{"compound": "amorphous Zr₀.₆₉Nb₀.₃₁O₂.₁₆", "method": "r2SCAN meta-GGA", "remark": "a learned potential made the glass", "static dielectric constant": 24.8}
{"compound": "amorphous As₀.₃₉Ge₀.₂₄Te₀.₁₉Se₀.₁₈", "method": "r²SCAN with HSE06's shift", "remark": "a learned potential made the glass", "refractive index at 1550 nm": 3.870}
{"compound": "amorphous La₀.₅Hf₀.₂₈Ta₀.₂₂O₁.₈₆", "method": "r²SCAN+rVV10", "remark": "a learned potential made the glass", "density [g/cm³]": 7.522, "Young's modulus [GPa]": 102, "mean coordination of the cations": 6.61, "mean bond length [Å]": 2.295, "formation energy [eV/atom]": -3.62}
{"compound": "amorphous Se₀.₅₈₄As₀.₂S₀.₁₄₆Ge₀.₀₇", "method": "a learned potential", "density [g/cm³]": 3.851, "number density [atoms/nm³]": 32.73, "mean coordination": 2.341}
{"compound": "amorphous Hf43Al26Zr26Y5 oxide", "method": "r²SCAN+rVV10", "remark": "a learned potential made the glass", "density [g/cm³]": 6.799, "Young's modulus [GPa]": 143, "mean coordination of the cations": 6.00, "mean bond length [Å]": 2.068, "formation energy [eV/atom]": -3.59}
{"compound": "amorphous Ge20Se44Te36", "method": "r2SCAN meta-GGA", "remark": "a learned potential made the glass", "static dielectric constant": 15.5}
{"compound": "amorphous silicon hafnium lanthanum oxynitride (Si₀.₃₅Hf₀.₃₄La₀.₃₁O₁.₁₄₄N₀.₄₆₇)", "method": "r2SCAN meta-GGA", "remark": "a learned potential made the glass", "static dielectric constant": 18.0}
{"compound": "non-crystalline Ti0.49Zr0.42Nb0.09O2.045", "method": "r2SCAN meta-GGA", "remark": "a learned potential made the glass", "static dielectric constant": 27.4}
{"compound": "amorphous hafnium silicon lanthanum oxynitride (Hf₀.₄₃Si₀.₄La₀.₁₇O₁.₄₄₁N₀.₃₁₆)", "method": "r2SCAN meta-GGA", "remark": "a learned potential made the glass", "static dielectric constant": 14.1}
{"compound": "amorphous Ti₀.₆₃Al₀.₂₈Ta₀.₀₉O₁.₉", "method": "r²SCAN+rVV10", "remark": "a learned potential made the glass", "density [g/cm³]": 4.208, "Young's modulus [GPa]": 122, "mean coordination of the cations": 5.36, "mean bond length [Å]": 1.914, "formation energy [eV/atom]": -3.24}
{"compound": "amorphous Si51Sr30Zr19 oxynitride with 19% N", "method": "r2SCAN meta-GGA", "remark": "a learned potential made the glass", "static dielectric constant": 10.4}
{"compound": "amorphous Al59Ti29Zr12 oxide", "method": "r²SCAN+rVV10", "remark": "a learned potential made the glass", "density [g/cm³]": 3.775, "Young's modulus [GPa]": 137, "mean coordination of the cations": 5.16, "mean bond length [Å]": 1.908, "formation energy [eV/atom]": -3.29}